DFT results

According to HSE06 hybrid DFT, Al at the B position (Al$_{\mathrm{B}}$) in a sheet of boron monoselenide (1 in 32) has a computed largest eigenvalue gap in the neighborhood of the Fermi level of 3.404 eV and a computed energy separation between the highest filled and lowest empty states of 3.404 eV.

At the mBEEF level, calcium yttrium telluride (CaY$_2$Te$_3$) (space group Immm, no. 71) shows an electronic density of states near the Fermi level (within about 0.2 eV) of 0.446 states/eV per atom.